Calculated properties

## LaSiO (Cmcm)
r2SCAN results
density: 4.96 g/cm³
energy above competing phases: 109 meV/atom
cohesive energy: 6.02 eV/atom
states at Fermi level: 0.28 per eV per atom

## CuAu3Ga3AlTe8 (P2)
r2SCAN+rVV10 results
volume: 28.5 Å³/atom

## ZnSc₄Ge₃O₄ (P4̄m2)
PBEsol results
net magnetic moment: 0.00 μB/atom

## Pr2O2S (I4/mmm)
r2SCAN+rVV10 results
lattice thermal conductivity in its best direction at 300 K by the Boltzmann equation in r2SCAN: 8.74 W/(m K)

## Al₂Ti₂SnGeSiO₁₃ (112̄2) surface (P3)
r2SCAN results
remark: may be polar
surface energy: 1.50 J/m2

## (NH4)2K10LiZn6RhF28 (P1)
r2SCAN+rVV10 results
volume: 12.3 Å³/atom

## BeSiS₃ (P4̄2m)
r2SCAN results
shear modulus: 27 GPa
Young's modulus: 68 GPa

## CuAuSiTe3 (Cm)
r2SCAN results
bulk modulus: 56 GPa

## Sc4Sb4SeS11 (P1), (001) surface
r2SCAN results
remark: may be polar
surface energy: 0.42 J/m2

## LaBi₃Ge₃Se₉S₃ (R3c)
r2SCAN results
shear modulus: 22 GPa
Young's modulus: 54 GPa

## Ti5C4H (C2/m)
r2SCAN results
bulk modulus: 216 GPa

## Y₅Ni₄AuSnSb₄ (I4̄), pair: Sb Sn
a learned potential results
cost of the cheapest exchange of two atoms by a learned potential, in cells that it relaxed and DFT didn't: -0.07 eV
height of the lowest other order in the smallest cells, or in any if it lies clearly below the crystal, by a learned potential, in cells that it relaxed and DFT didn't: -10 meV per atom

## NiMn₂Se₄ (Fd3̄m)
r2SCAN results
density: 5.74 g/cm³
energy above competing phases: 15 meV/atom
cohesive energy: 3.69 eV/atom
states at Fermi level: 0.48 per eV per atom

## Fe₃Ga₂ (R3̄m)
r2SCAN results
formation energy: -0.06 eV/atom

## LiO (C2/m)
r2SCAN results
formation energy: -1.13 eV/atom
measured: Li2O2 (P63/mmc): formation enthalpy = -634.3 kJ/mol, or -1.644 eV/atom (298.15 K)

## Rb₂Pb₂O₃ (I2₁3), temperature: 300
r2SCAN results
lattice thermal conductivity in its best direction at 300 K by the Boltzmann equation in r2SCAN: 1.07 W/(m K)
mean lattice thermal conductivity with one isotope of each element at 300 K by the Boltzmann equation in r2SCAN: 1.10 W/(m K)
share of the heat-carrying phonons' scattering that is by four-phonon collisions at 300 K by the Boltzmann equation in r2SCAN: 12.6 %
free path beyond which half of the heat is carried at 300 K by the Boltzmann equation in r2SCAN: 38.7 nm
lattice thermal conductivity along a at 300 K by the Boltzmann equation in r2SCAN: 1.07 W/(m K)
lattice thermal conductivity along b at 300 K by the Boltzmann equation in r2SCAN: 1.07 W/(m K)